Calculated properties

DFT (LDA) run on YRh2As2 in #129, (1 0 0) facet, 8.3 Å thick finished: electron work function = 4.4 eV
DFT-r2SCAN run on WAs2 in #36, (1 1 0) facet, 12.6 Å thick finished: electron work function = 3.5 eV